Relaxed structures from a DFT study of Al on Hf's site in a stack of monoclinic HfO2(010) between Mo(110) electrodes

They can include metastable forms and reference structures, such as a clean host or a free molecule. Learned potentials proposed many of the starting structures, and made any amorphous part.

A periodic cell (AlHf55Mo75O112), relaxed in r2SCAN:
243
Lattice="10.59 0 0 -1.6816 10.0883 0 0.6864 0.2743 29.7696" pbc="T T T"
Mo 3.664 1.618 0.004
Mo 1.243 3.6 0.035
Mo 6.808 7.628 0.025
Mo 9.141 2.903 0.066
Mo 1.398 6.327 0.121
Mo 1.687 8.907 0.074
Mo 9.001 0.214 0.173
Mo 6.683 5.02 0.163
Mo 4.957 0.594 2.143
Mo 7.612 1.245 2.176
Mo -0.2 1.928 2.243
Mo 2.461 2.604 2.2
Mo 5.167 3.275 2.16
Mo 7.917 3.968 2.191
Mo -0.03 4.612 2.208
Mo 2.735 5.304 2.159
Mo 5.404 5.95 2.189
Mo 8.159 6.688 2.217
Mo 0.254 7.272 2.211
Mo 3.021 7.993 2.163
Mo 5.702 8.659 2.178
Mo 8.442 9.348 2.211
Mo 0.545 10.001 2.188
Mo 8.868 0.251 4.423
Mo 0.989 0.918 4.407
Mo 3.704 1.6 4.379
Mo 6.415 2.279 4.38
Mo 9.115 2.946 4.415
Mo 1.247 3.614 4.402
Mo 3.956 4.293 4.376
Mo 6.667 4.973 4.418
Mo 9.379 5.626 4.441
Mo 1.494 6.288 4.392
Mo 4.218 6.981 4.392
Mo 6.937 7.646 4.393
Mo -0.953 8.323 4.45
Mo 1.767 8.989 4.373
Mo 4.47 9.667 4.405
Mo 4.932 0.561 6.587
Mo 7.656 1.272 6.584
Mo 10.351 1.919 6.642
Mo 2.517 2.626 6.57
Mo 5.195 3.284 6.597
Mo 0.017 4.632 6.632
Mo 2.72 5.295 6.582
Mo 5.462 5.986 6.622
Mo 0.286 7.333 6.625
Mo 2.964 7.961 6.557
Mo 5.693 8.66 6.644
Mo 0.547 10.025 6.623
Mo 7.905 3.964 6.653
Mo 8.124 6.641 6.726
Mo 8.393 9.315 6.658
Mo 1.073 0.935 8.671
Mo 6.368 2.255 8.673
Mo 4.052 7.032 8.668
Mo 1.752 8.959 8.722
Mo 8.766 0.2 8.83
Mo 9.16 2.869 8.756
Mo 1.387 3.57 8.761
Mo 3.922 4.344 8.798
Mo 9.512 5.627 8.788
Mo 4.561 9.724 8.767
Mo 3.783 1.669 8.86
Mo 6.413 5.05 8.927
Mo 1.426 6.177 8.949
Mo -0.916 8.339 8.862
Mo 7.015 7.638 8.967
O 3.468 8.592 10.207
O 6.827 3.484 10.364
O 9.43 4.208 10.373
O 9.088 1.457 10.54
O 0.555 9.114 10.498
O 6.716 6.28 10.702
O 3.657 1.347 10.821
O 1.537 6.488 10.971
Hf 0.034 2.631 11.336
Hf 5.247 2.536 11.412
Hf 4.957 7.51 11.367
Hf -0.225 7.41 11.479
Hf 7.907 4.785 11.712
Hf 2.664 4.953 11.702
Hf 7.537 9.887 11.804
Hf 2.186 9.673 11.861
O 0.326 0.834 12.304
O 4.447 5.843 12.325
O 5.556 0.802 12.367
O 9.67 5.811 12.424
O 1.367 3.522 12.652
O 6.175 8.508 12.674
O 3.982 3.45 12.807
O 6.621 3.483 12.846
O 3.599 8.437 12.812
O 8.797 8.462 12.805
O 9.297 3.382 12.857
O 0.905 8.344 13.005
O 8.189 0.838 13.226
O 2.921 0.757 13.307
O 7.199 5.863 13.306
O 1.887 5.842 13.418
Hf 0.122 4.796 13.903
Hf 5.418 4.868 13.921
Hf -0.47 9.808 13.92
Hf 4.757 9.826 13.9
Hf 2.774 2.549 14.313
Hf 8.038 2.573 14.337
Hf 7.347 7.598 14.327
Al 1.65 7.323 14.461
O 1.032 1.503 14.924
O 6.317 1.542 14.948
O 5.463 6.646 14.906
O 0.08 6.522 14.993
O 4.156 3.975 15.342
O 1.513 3.925 15.42
O 9.454 3.952 15.376
O 6.124 8.993 15.387
O 8.742 9.001 15.353
O 3.514 9.17 15.449
O 6.798 3.993 15.47
O 0.807 8.873 15.461
O 8.964 1.531 15.84
O 3.655 1.554 15.848
O 2.739 6.684 15.807
O 8.102 6.585 15.888
Hf 4.556 7.661 16.418
Hf 0.129 2.564 16.472
Hf 5.409 2.576 16.478
Hf -0.697 7.616 16.529
Hf 8.119 4.821 16.929
Hf 2.808 4.899 16.869
Hf 2.047 9.842 16.872
Hf 7.314 9.875 16.906
O 10.759 0.817 17.531
O 4.567 5.891 17.503
O 5.442 0.872 17.592
O 9.879 5.86 17.582
O 1.412 3.463 17.936
O 5.863 8.506 17.919
O 6.7 3.445 17.965
O 9.36 3.425 18.025
O 4.046 3.482 18.015
O 0.584 8.488 17.981
O 8.52 8.485 18.03
O 3.229 8.499 18.057
O 2.815 0.827 18.422
O 8.101 0.823 18.431
O 1.956 5.888 18.438
O 7.22 5.878 18.432
Hf 5.458 4.858 19.043
Hf 0.201 4.834 19.075
Hf -0.627 9.893 19.064
Hf 4.647 9.882 19.062
Hf 2.784 2.58 19.477
Hf 8.072 2.579 19.497
Hf 1.935 7.633 19.515
Hf 7.214 7.627 19.491
O 1.021 1.56 20.113
O 0.174 6.596 20.143
O 5.433 6.605 20.123
O 6.326 1.536 20.164
O 4.207 3.98 20.549
O 9.493 3.98 20.527
O 8.653 9.016 20.52
O 1.567 3.98 20.626
O 6.846 3.983 20.618
O 0.71 9.024 20.639
O 3.36 9.022 20.562
O 6.003 9.005 20.635
O 8.978 1.546 21.008
O 3.66 1.566 21.042
O 8.096 6.592 21.021
O 2.809 6.594 21.062
Hf 0.151 2.599 21.647
Hf -0.727 7.638 21.65
Hf 5.443 2.598 21.651
Hf 4.574 7.62 21.679
Hf 2.868 4.844 22.111
Hf 8.139 4.838 22.083
Hf 2.002 9.891 22.092
Hf 7.292 9.884 22.066
O 5.452 0.85 22.738
O 10.766 0.821 22.679
O 4.648 5.861 22.737
O 9.915 5.866 22.693
O 6.753 3.444 23.131
O 9.388 3.427 23.137
O 1.47 3.476 23.135
O 0.545 8.516 23.147
O 3.192 8.5 23.237
O 5.829 8.491 23.175
O 8.481 8.48 23.175
O 4.112 3.462 23.261
O 8.101 0.792 23.611
O 2.879 0.792 23.687
O 2.019 5.892 23.689
O 7.287 5.878 23.673
Hf 0.209 4.882 24.221
Hf -0.709 9.903 24.239
Hf 5.537 4.831 24.288
Hf 4.591 9.905 24.257
Hf 8.172 2.559 24.647
Hf 2.849 2.568 24.681
Hf 1.849 7.666 24.704
Hf 7.183 7.661 24.682
O 1.078 1.604 25.17
O 0.089 6.648 25.249
O 6.419 1.505 25.366
O 5.405 6.595 25.354
O 9.534 4.002 25.575
O 8.522 9.071 25.648
O 6.942 3.893 25.784
O 4.32 4.039 25.841
O 3.231 9.066 25.775
O 1.627 3.934 25.907
O 0.563 8.989 25.878
O 5.876 8.991 25.894
O 9.247 1.497 26.094
O 3.887 1.68 26.245
O 2.692 6.658 26.334
O 7.994 6.689 26.309
Hf 4.449 7.668 26.799
Hf 0.346 2.565 26.889
Hf 9.734 7.692 26.865
Hf 5.701 2.57 26.984
Hf 8.299 4.834 27.156
Hf 2.973 4.861 27.196
Hf 1.572 10.15 27.23
Hf 7.003 10.06 27.216
O 1.514 1.034 27.611
O 10.045 5.836 27.636
O 7.214 1.326 27.921
O 9.351 3.268 27.933
O 4.542 6.004 28.063
O 6.659 4.109 28.295
O 8.526 9.07 28.312
O 4.963 0.344 28.395
Mo 1.72 1.299 29.641
Mo 10.069 6.025 29.627
Mo 5.044 9.995 29.563
Mo 4.58 4.495 29.67
Mo 4.997 7.306 29.717
Mo -0.278 8.586 29.709
Mo 7.185 2.501 29.759

A periodic cell (AlHf55Mo75O112), relaxed in r2SCAN:
243
Lattice="10.59 0 0 -1.6816 10.0883 0 0.6864 0.2743 29.7696" pbc="T T T"
Mo 3.667 1.602 0.001
Mo 1.246 3.589 0.031
Mo 6.814 7.615 0.019
Mo 9.144 2.89 0.061
Mo 1.404 6.309 0.117
Mo 1.691 8.892 0.069
Mo 9.007 0.201 0.167
Mo 6.688 5.006 0.163
Mo 4.964 0.576 2.137
Mo 7.617 1.226 2.171
Mo -0.194 1.909 2.239
Mo 2.47 2.588 2.194
Mo 5.174 3.255 2.155
Mo 7.924 3.948 2.183
Mo -0.022 4.591 2.203
Mo 2.743 5.285 2.152
Mo 5.407 5.931 2.183
Mo 8.167 6.669 2.208
Mo 0.263 7.254 2.203
Mo 3.028 7.975 2.156
Mo 5.709 8.641 2.172
Mo 8.449 9.329 2.206
Mo 0.553 9.982 2.18
Mo 8.872 0.226 4.419
Mo 0.999 0.902 4.398
Mo 3.711 1.577 4.374
Mo 6.422 2.254 4.376
Mo 9.118 2.918 4.413
Mo 1.256 3.592 4.394
Mo 3.964 4.27 4.373
Mo 6.669 4.947 4.407
Mo 9.386 5.601 4.426
Mo 1.505 6.265 4.382
Mo 4.226 6.958 4.388
Mo 6.942 7.624 4.383
Mo -0.94 8.307 4.435
Mo 1.777 8.97 4.366
Mo 4.477 9.645 4.402
Mo 4.954 0.539 6.586
Mo 7.654 1.235 6.594
Mo 10.361 1.89 6.634
Mo 2.525 2.598 6.57
Mo 5.197 3.249 6.596
Mo 7.905 3.93 6.639
Mo 0.026 4.605 6.617
Mo 2.734 5.266 6.58
Mo 5.471 5.961 6.617
Mo 0.301 7.304 6.598
Mo 2.978 7.934 6.553
Mo 5.696 8.628 6.647
Mo 8.413 9.3 6.635
Mo 0.566 10.002 6.619
Mo 8.141 6.61 6.679
Mo 1.096 0.913 8.688
Mo 6.365 2.22 8.696
Mo 9.171 2.838 8.739
Mo 1.396 3.53 8.75
Mo 4.036 7.007 8.672
Mo 1.757 8.952 8.683
Mo 8.769 0.171 8.817
Mo 3.936 4.318 8.795
Mo 9.521 5.598 8.75
Mo -0.914 8.305 8.804
Mo 4.55 9.672 8.816
Mo 3.797 1.649 8.88
Mo 6.469 4.987 8.866
Mo 1.421 6.165 8.933
Mo 7.069 7.612 8.891
O 6.79 3.444 10.399
O 9.407 4.204 10.361
O 3.62 8.496 10.416
O 0.515 9.102 10.412
O 9.057 1.46 10.526
O 6.85 6.201 10.608
O 3.633 1.312 10.836
O 1.436 6.469 10.954
Hf 5.205 7.33 11.218
Hf 0.025 2.632 11.331
Hf 5.228 2.468 11.444
Hf -0.339 7.409 11.434
Hf 2.651 4.987 11.681
Hf 7.918 4.683 11.762
Hf 7.413 9.93 11.835
Hf 2.128 9.618 11.882
O 5.542 0.686 12.345
O 0.255 0.836 12.301
O 4.422 5.888 12.333
O 9.627 5.82 12.448
O 1.344 3.56 12.626
O 5.978 8.528 12.671
O 3.971 3.459 12.795
O 8.641 8.477 12.782
O 6.596 3.449 12.886
O 9.265 3.37 12.855
O 0.701 8.377 12.915
O 7.106 5.898 13.212
O 2.87 0.779 13.282
O 8.123 0.845 13.261
O 3.143 8.483 13.335
O 1.914 5.87 13.384
Hf 0.153 4.862 13.919
Hf 5.389 4.873 13.922
Hf -0.527 9.83 13.903
Hf 4.651 9.823 13.99
Hf 2.758 2.55 14.316
Al 1.826 7.457 14.325
Hf 7.308 7.602 14.315
Hf 8.021 2.576 14.371
O 1.007 1.536 14.913
O 5.474 6.629 14.946
O 6.284 1.56 14.975
O 0.181 6.586 14.966
O 4.143 3.992 15.347
O 8.743 9.009 15.346
O 1.513 3.952 15.412
O 9.46 3.974 15.368
O 0.837 8.951 15.419
O 6.13 8.991 15.382
O 6.792 4.013 15.475
O 3.604 9.271 15.678
O 8.149 6.579 15.814
O 2.779 6.723 15.793
O 8.954 1.544 15.852
O 3.638 1.572 15.852
Hf 0.122 2.589 16.47
Hf 5.381 2.602 16.509
Hf -0.65 7.634 16.474
Hf 4.571 7.66 16.461
Hf 8.12 4.849 16.922
Hf 2.797 4.943 16.86
Hf 2.032 9.859 16.899
Hf 7.314 9.88 16.913
O 10.748 0.838 17.53
O 4.552 5.904 17.541
O 9.884 5.885 17.559
O 5.39 0.943 17.678
O 1.399 3.485 17.931
O 5.868 8.527 17.94
O 4.027 3.511 18.02
O 6.693 3.469 17.976
O 9.348 3.452 18.019
O 0.585 8.506 17.962
O 8.523 8.497 18.021
O 3.226 8.513 18.114
O 2.786 0.85 18.434
O 8.087 0.843 18.424
O 1.938 5.913 18.432
O 7.213 5.909 18.411
Hf 0.189 4.857 19.064
Hf 5.456 4.87 19.057
Hf -0.638 9.904 19.055
Hf 4.635 9.905 19.076
Hf 2.772 2.599 19.478
Hf 8.067 2.595 19.498
Hf 1.931 7.648 19.527
Hf 7.217 7.647 19.49
O 1.008 1.574 20.114
O 0.16 6.61 20.142
O 5.442 6.617 20.136
O 6.341 1.548 20.196
O 9.487 3.994 20.524
O 8.648 9.03 20.521
O 1.559 3.999 20.625
O 4.203 3.993 20.558
O 6.842 4 20.623
O 0.703 9.038 20.637
O 3.359 9.043 20.594
O 6.002 9.019 20.643
O 3.654 1.58 21.044
O 8.978 1.559 21.006
O 8.095 6.604 21.021
O 2.808 6.605 21.063
Hf 0.145 2.612 21.642
Hf -0.733 7.651 21.648
Hf 5.437 2.609 21.658
Hf 4.575 7.633 21.682
Hf 2.863 4.854 22.111
Hf 8.135 4.851 22.082
Hf 1.997 9.903 22.093
Hf 7.288 9.9 22.065
O 10.762 0.834 22.681
O 4.641 5.872 22.744
O 9.912 5.878 22.695
O 5.437 0.866 22.754
O 9.383 3.44 23.138
O 1.466 3.484 23.136
O 6.748 3.456 23.136
O 0.54 8.525 23.147
O 3.186 8.51 23.248
O 5.824 8.501 23.182
O 8.475 8.492 23.177
O 4.105 3.474 23.267
O 8.093 0.803 23.61
O 2.87 0.8 23.693
O 2.012 5.901 23.69
O 7.282 5.889 23.675
Hf 0.203 4.889 24.218
Hf -0.715 9.912 24.236
Hf 5.531 4.842 24.287
Hf 4.584 9.914 24.259
Hf 8.167 2.569 24.644
Hf 2.842 2.576 24.679
Hf 1.844 7.674 24.702
Hf 7.178 7.67 24.682
O 1.07 1.613 25.172
O 0.082 6.654 25.248
O 6.416 1.514 25.368
O 5.401 6.603 25.359
O 9.53 4.008 25.576
O 8.516 9.078 25.651
O 6.938 3.9 25.787
O 4.318 4.044 25.844
O 3.223 9.075 25.783
O 1.622 3.94 25.91
O 0.557 8.994 25.877
O 5.87 8.998 25.897
O 9.242 1.502 26.092
O 3.883 1.687 26.246
O 2.687 6.665 26.334
O 7.989 6.694 26.311
Hf 4.445 7.674 26.802
Hf 0.341 2.569 26.888
Hf 9.732 7.692 26.861
Hf 5.698 2.575 26.979
Hf 8.294 4.838 27.155
Hf 2.969 4.867 27.192
Hf 7.009 10.062 27.21
Hf 1.574 10.153 27.222
O 1.512 1.035 27.608
O 10.043 5.834 27.631
O 7.21 1.319 27.919
O 9.342 3.267 27.932
O 4.54 6.003 28.062
O 6.652 4.104 28.298
O 8.527 9.063 28.312
O 4.965 0.327 28.392
Mo 1.723 1.286 29.637
Mo 10.075 6.013 29.621
Mo 5.05 9.982 29.558
Mo 4.589 4.477 29.658
Mo 5.002 7.29 29.717
Mo -0.273 8.576 29.705
Mo 7.19 2.486 29.753

A periodic cell (AlHf55Mo75O112), relaxed in r2SCAN:
243
Lattice="10.59 0 0 -1.6816 10.0883 0 0.6864 0.2743 29.7696" pbc="T T T"
Mo 3.656 1.604 0.004
Mo 1.231 3.59 0.034
Mo 6.798 7.618 0.023
Mo 9.13 2.891 0.062
Mo 1.388 6.314 0.12
Mo 1.677 8.894 0.072
Mo 8.993 0.203 0.172
Mo 6.672 5.008 0.162
Mo 4.946 0.58 2.142
Mo 7.598 1.229 2.175
Mo -0.212 1.912 2.242
Mo 2.452 2.591 2.195
Mo 5.157 3.259 2.159
Mo 7.906 3.951 2.184
Mo -0.04 4.594 2.206
Mo 2.727 5.288 2.155
Mo 5.391 5.934 2.187
Mo 8.148 6.671 2.212
Mo 0.246 7.256 2.206
Mo 3.013 7.978 2.161
Mo 5.691 8.644 2.176
Mo 8.431 9.332 2.209
Mo 0.536 9.985 2.18
Mo 8.85 0.229 4.423
Mo 0.978 0.908 4.395
Mo 3.692 1.58 4.374
Mo 6.404 2.259 4.377
Mo 9.095 2.922 4.416
Mo 1.238 3.599 4.394
Mo 3.945 4.275 4.377
Mo 6.649 4.951 4.413
Mo 9.365 5.603 4.426
Mo 1.489 6.271 4.387
Mo 4.208 6.961 4.395
Mo 6.922 7.627 4.387
Mo -0.96 8.311 4.434
Mo 1.76 8.974 4.367
Mo 4.457 9.647 4.407
Mo 4.938 0.549 6.58
Mo 7.628 1.234 6.602
Mo 10.338 1.898 6.633
Mo 2.506 2.609 6.571
Mo 5.173 3.249 6.6
Mo 7.884 3.934 6.644
Mo 0.007 4.614 6.617
Mo 2.718 5.273 6.585
Mo 5.453 5.966 6.627
Mo 0.278 7.307 6.589
Mo 2.962 7.938 6.568
Mo 8.387 9.303 6.633
Mo 0.542 10.009 6.606
Mo 8.125 6.616 6.683
Mo 5.674 8.632 6.656
Mo 1.701 9.001 8.625
Mo 1.056 0.932 8.668
Mo 6.344 2.215 8.698
Mo 9.153 2.847 8.742
Mo 1.382 3.536 8.748
Mo 9.519 5.604 8.748
Mo 4.028 7.01 8.701
Mo 8.747 0.176 8.822
Mo 3.928 4.323 8.802
Mo -0.942 8.322 8.814
Mo 4.526 9.658 8.839
Mo 3.777 1.644 8.899
Mo 6.456 4.974 8.867
Mo 1.417 6.18 8.926
Mo 7.072 7.614 8.895
O 6.798 3.436 10.401
O 9.418 4.21 10.362
O 0.559 9.075 10.426
O 9.054 1.464 10.533
O 3.715 8.464 10.498
O 6.892 6.181 10.585
O 3.631 1.316 10.852
O 1.437 6.459 10.948
Hf 0.034 2.629 11.331
Hf 5.255 7.301 11.253
Hf -0.33 7.412 11.438
Hf 5.237 2.465 11.453
Hf 2.658 4.988 11.68
Hf 7.932 4.678 11.768
Hf 7.428 9.932 11.838
Hf 2.155 9.599 11.87
O 5.56 0.686 12.345
O 0.271 0.836 12.298
O 4.423 5.881 12.351
O 9.632 5.821 12.459
O 1.354 3.561 12.621
O 5.997 8.534 12.685
O 3.984 3.454 12.803
O 8.657 8.479 12.786
O 9.278 3.368 12.857
O 6.61 3.451 12.892
O 0.717 8.37 12.92
O 7.094 5.919 13.184
O 2.888 0.771 13.286
O 8.14 0.846 13.267
O 1.923 5.872 13.383
O 3.154 8.489 13.356
Hf 0.168 4.862 13.921
Hf 5.4 4.869 13.93
Hf -0.507 9.829 13.902
Hf 4.663 9.825 13.995
Hf 2.773 2.541 14.317
Al 1.838 7.46 14.33
Hf 7.322 7.606 14.319
Hf 8.037 2.574 14.375
O 1.019 1.534 14.913
O 6.297 1.563 14.979
O 0.2 6.583 14.975
O 5.493 6.625 14.956
O 8.759 9.009 15.349
O 1.528 3.95 15.412
O 4.156 3.99 15.354
O 9.474 3.973 15.37
O 0.853 8.948 15.423
O 6.146 8.991 15.386
O 6.807 4.016 15.476
O 3.624 9.276 15.69
O 8.168 6.574 15.809
O 2.795 6.723 15.796
O 8.968 1.544 15.857
O 3.652 1.571 15.857
Hf 0.137 2.589 16.471
Hf 5.394 2.602 16.513
Hf -0.636 7.634 16.476
Hf 4.585 7.659 16.465
Hf 8.134 4.85 16.925
Hf 2.809 4.942 16.862
Hf 2.046 9.86 16.903
Hf 7.328 9.881 16.916
O 10.762 0.839 17.533
O 4.562 5.905 17.547
O 9.894 5.887 17.564
O 5.401 0.947 17.685
O 1.411 3.487 17.933
O 5.88 8.528 17.944
O 4.039 3.512 18.024
O 6.705 3.471 17.978
O 9.361 3.452 18.022
O 0.596 8.507 17.966
O 8.535 8.497 18.023
O 3.239 8.513 18.12
O 8.099 0.844 18.427
O 2.798 0.851 18.438
O 1.948 5.914 18.434
O 7.224 5.911 18.411
Hf 0.2 4.858 19.066
Hf 5.467 4.871 19.06
Hf -0.627 9.905 19.058
Hf 4.647 9.905 19.079
Hf 2.782 2.6 19.48
Hf 8.078 2.597 19.499
Hf 1.941 7.649 19.529
Hf 7.228 7.648 19.491
O 1.019 1.576 20.116
O 0.171 6.611 20.146
O 5.453 6.618 20.14
O 6.353 1.549 20.201
O 9.497 3.996 20.527
O 8.657 9.032 20.523
O 1.569 4 20.628
O 4.213 3.995 20.561
O 6.853 4.002 20.624
O 0.713 9.04 20.64
O 3.368 9.045 20.598
O 6.012 9.021 20.646
O 3.663 1.582 21.047
O 8.988 1.561 21.008
O 8.105 6.605 21.023
O 2.819 6.607 21.065
Hf 0.154 2.614 21.643
Hf -0.724 7.652 21.649
Hf 5.447 2.61 21.659
Hf 4.584 7.635 21.683
Hf 2.871 4.856 22.113
Hf 8.144 4.853 22.083
Hf 2.005 9.906 22.095
Hf 7.296 9.902 22.067
O 10.769 0.836 22.684
O 4.648 5.875 22.747
O 9.918 5.881 22.698
O 5.444 0.869 22.758
O 9.39 3.442 23.14
O 1.473 3.486 23.139
O 6.756 3.458 23.137
O 0.546 8.527 23.15
O 5.83 8.503 23.185
O 8.481 8.494 23.18
O 4.112 3.476 23.27
O 3.193 8.512 23.251
O 8.099 0.804 23.611
O 2.876 0.802 23.696
O 2.018 5.903 23.692
O 7.288 5.891 23.676
Hf 0.208 4.891 24.22
Hf -0.71 9.913 24.238
Hf 5.536 4.843 24.288
Hf 4.589 9.914 24.26
Hf 8.172 2.571 24.643
Hf 2.845 2.578 24.679
Hf 1.849 7.676 24.703
Hf 7.183 7.672 24.682
O 1.073 1.614 25.173
O 0.087 6.655 25.253
O 6.42 1.515 25.37
O 5.406 6.604 25.362
O 9.535 4.009 25.578
O 8.52 9.079 25.654
O 6.941 3.902 25.785
O 4.321 4.046 25.847
O 3.227 9.075 25.785
O 1.624 3.942 25.91
O 0.56 8.995 25.879
O 5.873 8.999 25.899
O 9.244 1.503 26.094
O 3.885 1.689 26.249
O 2.69 6.666 26.335
O 7.991 6.695 26.312
Hf 4.447 7.674 26.802
Hf 0.34 2.572 26.888
Hf 9.733 7.692 26.862
Hf 5.699 2.578 26.977
Hf 8.294 4.838 27.156
Hf 2.97 4.868 27.192
Hf 7.006 10.065 27.212
Hf 1.569 10.157 27.224
O 1.506 1.035 27.61
O 10.041 5.835 27.636
O 7.204 1.318 27.923
O 9.339 3.266 27.932
O 4.536 6.004 28.065
O 6.651 4.104 28.295
O 8.518 9.064 28.317
O 4.956 0.328 28.398
Mo 1.711 1.289 29.639
Mo 10.058 6.014 29.626
Mo 5.037 9.983 29.561
Mo 4.57 4.482 29.667
Mo 4.986 7.293 29.721
Mo -0.29 8.577 29.71
Mo 7.174 2.489 29.756
